Crystal	Space group	Method	Result
Sc2Ni3P4	P-4m2	r2SCAN	Sc 3d orbital occupancy per atom 2.0; centre of gravity of the occupied Sc 3d states with respect to the Fermi energy -2.92 eV; Ni 3d orbital occupancy per atom 8.9; centre of gravity of the occupied Ni 3d states with respect to the Fermi energy -2.81 eV; P 3p orbital occupancy per atom 3.8; centre of gravity of the occupied P 3p states with respect to the Fermi energy -5.14 eV
tetragonal Rb2KNbOF5	I4mm	r2SCAN	Rb 4p orbital occupancy per atom 6.0; centre of gravity of the occupied Rb 4p states with respect to the top of the valence band -12.63 eV; K 3p orbital occupancy per atom 6.0; centre of gravity of the occupied K 3p states with respect to the top of the valence band -14.31 eV; Nb 4d orbital occupancy per atom 2.7; centre of gravity of the occupied Nb 4d states with respect to the top of the valence band -4.99 eV
K2TiS3	C2/c	r2SCAN+rVV10	K 3p orbital occupancy per atom 6.0; centre of gravity of the occupied K 3p states with respect to the top of the valence band -13.30 eV; Ti 3d orbital occupancy per atom 2.6; S 3p orbital occupancy per atom 4.9; centre of gravity of the occupied S 3p states with respect to the top of the valence band -1.92 eV
tetragonal Ag5SeF4	I4/m	r2SCAN	Ag 4d orbital occupancy per atom 9.8; centre of gravity of the occupied Ag 4d states with respect to the Fermi energy -2.55 eV; Se 4p orbital occupancy per atom 4.7; centre of gravity of the occupied Se 4p states with respect to the Fermi energy -3.27 eV; F 2p orbital occupancy per atom 5.7; centre of gravity of the occupied F 2p states with respect to the Fermi energy -4.23 eV
Ba2CuMgV2F14	C2/c	r2SCAN+U	Ba 5p orbital occupancy per atom 6.0; centre of gravity of the occupied Ba 5p states with respect to the top of the valence band -11.42 eV; Cu 3d orbital occupancy per atom 9.2; centre of gravity of the occupied Cu 3d states with respect to the top of the valence band -2.42 eV; V 3d orbital occupancy per atom 2.9; centre of gravity of the occupied V 3d states with respect to the top of the valence band -2.41 eV
LaGaGe	P3m1	r2SCAN	La 5d orbital occupancy per atom 2.1; centre of gravity of the occupied La 5d states with respect to the Fermi energy -2.47 eV; La 4f orbital occupancy per atom 0.2; centre of gravity of the occupied La 4f states with respect to the Fermi energy -1.82 eV; Ga 4s orbital occupancy per atom 1.1; centre of gravity of the occupied Ga 4s states with respect to the Fermi energy -7.02 eV
orthorhombic TiV6W	Amm2	r2SCAN	Ti 3d orbital occupancy per atom 3.0; centre of gravity of the occupied Ti 3d states with respect to the Fermi energy -1.62 eV; V 3d orbital occupancy per atom 3.9; centre of gravity of the occupied V 3d states with respect to the Fermi energy -1.51 eV; W 5d orbital occupancy per atom 5.2; centre of gravity of the occupied W 5d states with respect to the Fermi energy -2.07 eV
orthorhombic BaSr2Ir	Cmcm	r2SCAN+rVV10	Ba 5p orbital occupancy per atom 6.0; centre of gravity of the occupied Ba 5p states with respect to the Fermi energy -13.88 eV; Ir 5d orbital occupancy per atom 8.9; centre of gravity of the occupied Ir 5d states with respect to the Fermi energy -1.77 eV
Ir7Sn4B3	P63/m	r2SCAN	Ir 5d orbital occupancy per atom 8.0; centre of gravity of the occupied Ir 5d states with respect to the Fermi energy -3.45 eV; Sn 5s orbital occupancy per atom 1.4; centre of gravity of the occupied Sn 5s states with respect to the Fermi energy -8.16 eV; Sn 5p orbital occupancy per atom 2.5; centre of gravity of the occupied Sn 5p states with respect to the Fermi energy -4.35 eV
orthorhombic Ti3Pd4In	Pmma	r2SCAN	Ti 3d orbital occupancy per atom 2.8; centre of gravity of the occupied Ti 3d states with respect to the Fermi energy -1.97 eV; Pd 4d orbital occupancy per atom 9.2; centre of gravity of the occupied Pd 4d states with respect to the Fermi energy -3.84 eV; In 5s orbital occupancy per atom 1.2; centre of gravity of the occupied In 5s states with respect to the Fermi energy -6.67 eV
double perovskite Ba2NiMoO6	-	r2SCAN+U	Ba 5p orbital occupancy per atom 5.9; centre of gravity of the occupied Ba 5p states with respect to the top of the valence band -10.13 eV; Ni 3d orbital occupancy per atom 8.2; centre of gravity of the occupied Ni 3d states with respect to the top of the valence band -2.56 eV; Mo 4d orbital occupancy per atom 3.4; centre of gravity of the occupied Mo 4d states with respect to the top of the valence band -3.91 eV
orthorhombic Nb4GaC2	Cmcm	r2SCAN	Nb 4d orbital occupancy per atom 4.1; centre of gravity of the occupied Nb 4d states with respect to the Fermi energy -3.07 eV; Ga 4s orbital occupancy per atom 1.1; centre of gravity of the occupied Ga 4s states with respect to the Fermi energy -7.32 eV; Ga 4p orbital occupancy per atom 2.3; centre of gravity of the occupied Ga 4p states with respect to the Fermi energy -2.93 eV
triclinic Tl3GeTe3	P-1	r2SCAN+rVV10	Te 5s orbital occupancy per atom 1.7; centre of gravity of the occupied Te 5s states with respect to the top of the valence band -10.64 eV; Te 5p orbital occupancy per atom 4.2; centre of gravity of the occupied Te 5p states with respect to the top of the valence band -2.05 eV
orthorhombic Sc3Hf2In3	Immm	r2SCAN	In 5p orbital occupancy per atom 2.5; centre of gravity of the occupied In 5p states with respect to the Fermi energy -2.43 eV
tetragonal LaY3Cu4	P4/mmm	r2SCAN	Cu 3d orbital occupancy per atom 9.7; centre of gravity of the occupied Cu 3d states with respect to the Fermi energy -3.12 eV
Ba3FeN3	P63/m	r2SCAN	Ba 5p orbital occupancy per atom 6.0; centre of gravity of the occupied Ba 5p states with respect to the top of the valence band -13.73 eV; Fe 3d orbital occupancy per atom 6.2; centre of gravity of the occupied Fe 3d states with respect to the top of the valence band -3.74 eV; N 2p orbital occupancy per atom 4.4; centre of gravity of the occupied N 2p states with respect to the top of the valence band -3.35 eV
triclinic ZnSnP2O7	P-1	r2SCAN	Zn 3d orbital occupancy per atom 9.9; centre of gravity of the occupied Zn 3d states with respect to the top of the valence band -5.49 eV; Sn 5s orbital occupancy per atom 1.8; centre of gravity of the occupied Sn 5s states with respect to the top of the valence band -3.26 eV; Sn 5p orbital occupancy per atom 1.0; centre of gravity of the occupied Sn 5p states with respect to the top of the valence band -4.05 eV
K4MgNp3O12	Im-3m	r2SCAN+U	K 3p orbital occupancy per atom 6.0; centre of gravity of the occupied K 3p states with respect to the top of the valence band -11.43 eV; Np 6d orbital occupancy per atom 1.7; centre of gravity of the occupied Np 6d states with respect to the top of the valence band -2.95 eV; Np 5f orbital occupancy per atom 3.6; centre of gravity of the occupied Np 5f states with respect to the top of the valence band -1.18 eV
rhombohedral Cu2Au4AlSb	R-3m	r2SCAN	Sb 5s orbital occupancy per atom 1.9; centre of gravity of the occupied Sb 5s states with respect to the Fermi energy -9.37 eV; Sb 5p orbital occupancy per atom 3.6; centre of gravity of the occupied Sb 5p states with respect to the Fermi energy -3.72 eV
Sm2CoGa8	P4/mmm	r2SCAN	Ga 4p orbital occupancy per atom 1.9; centre of gravity of the occupied Ga 4p states with respect to the Fermi energy -3.33 eV
SmCuPb	P63/mmc	r2SCAN	Pb 6p orbital occupancy per atom 3.3; centre of gravity of the occupied Pb 6p states with respect to the Fermi energy -2.38 eV
triclinic C12H10N4O3	P-1	r2SCAN+rVV10	N 2p orbital occupancy per atom 3.2; centre of gravity of the occupied N 2p states with respect to the top of the valence band -5.61 eV
orthorhombic Pt3In2Bi	Cmcm	r2SCAN	Pt 5d orbital occupancy per atom 9.0; centre of gravity of the occupied Pt 5d states with respect to the Fermi energy -3.33 eV; In 5s orbital occupancy per atom 1.2; centre of gravity of the occupied In 5s states with respect to the Fermi energy -5.78 eV; In 5p orbital occupancy per atom 1.9; centre of gravity of the occupied In 5p states with respect to the Fermi energy -3.63 eV
tetragonal InTiMoO6	P4_2nm	r2SCAN+U	Mo 4d orbital occupancy per atom 3.4; centre of gravity of the occupied Mo 4d states with respect to the top of the valence band -4.08 eV; O 2p orbital occupancy per atom 4.9; centre of gravity of the occupied O 2p states with respect to the top of the valence band -3.11 eV
CaLaN	P4/nmm	r2SCAN+rVV10	La 5d orbital occupancy per atom 1.7; centre of gravity of the occupied La 5d states with respect to the Fermi energy -2.29 eV; La 4f orbital occupancy per atom 0.2; centre of gravity of the occupied La 4f states with respect to the Fermi energy -2.29 eV; N 2p orbital occupancy per atom 4.1; centre of gravity of the occupied N 2p states with respect to the Fermi energy -2.63 eV
hexagonal CaPt4In6	P-6m2	r2SCAN	Pt 5d orbital occupancy per atom 9.1; centre of gravity of the occupied Pt 5d states with respect to the Fermi energy -3.41 eV; In 5s orbital occupancy per atom 1.1; centre of gravity of the occupied In 5s states with respect to the Fermi energy -5.94 eV; In 5p orbital occupancy per atom 2.1; centre of gravity of the occupied In 5p states with respect to the Fermi energy -3.73 eV
Ti2CrIr2CuAl2	P-4m2	r2SCAN	Cu 3d orbital occupancy per atom 9.7; centre of gravity of the occupied Cu 3d states with respect to the Fermi energy -3.57 eV; Al 3p orbital occupancy per atom 2.6; centre of gravity of the occupied Al 3p states with respect to the Fermi energy -3.97 eV
tetragonal TiVW	P4/nmm	r2SCAN	Ti 3d orbital occupancy per atom 2.9; centre of gravity of the occupied Ti 3d states with respect to the Fermi energy -1.42 eV; V 3d orbital occupancy per atom 3.9; centre of gravity of the occupied V 3d states with respect to the Fermi energy -1.45 eV; W 5d orbital occupancy per atom 5.1; centre of gravity of the occupied W 5d states with respect to the Fermi energy -2.04 eV
hexagonal ordered WTe0.5S1.5	P-6m2	r2SCAN+rVV10	W 5d orbital occupancy per atom 5.0; centre of gravity of the occupied W 5d states with respect to the top of the valence band -4.26 eV; Te 5s orbital occupancy per atom 1.8; centre of gravity of the occupied Te 5s states with respect to the top of the valence band -11.71 eV; Te 5p orbital occupancy per atom 4.0; centre of gravity of the occupied Te 5p states with respect to the top of the valence band -3.81 eV
monoclinic Ba4SrAg2	P2_1/m	r2SCAN	Ba 5p orbital occupancy per atom 6.0; centre of gravity of the occupied Ba 5p states with respect to the Fermi energy -14.66 eV; Ag 4d orbital occupancy per atom 9.9; centre of gravity of the occupied Ag 4d states with respect to the Fermi energy -4.95 eV
monoclinic ordered GeBr0.5Cl1.5	C2/m	r2SCAN+rVV10	Ge 4s orbital occupancy per atom 1.9; centre of gravity of the occupied Ge 4s states with respect to the top of the valence band -5.67 eV; Ge 4p orbital occupancy per atom 1.6; Br 4p orbital occupancy per atom 5.2; centre of gravity of the occupied Br 4p states with respect to the top of the valence band -2.08 eV; Cl 3p orbital occupancy per atom 5.3
LiNbO3-type lithium tantalate	-	r2SCAN	Ta 5d orbital occupancy per atom 2.3; centre of gravity of the occupied Ta 5d states with respect to the top of the valence band -3.41 eV; O 2p orbital occupancy per atom 5.0; centre of gravity of the occupied O 2p states with respect to the top of the valence band -1.96 eV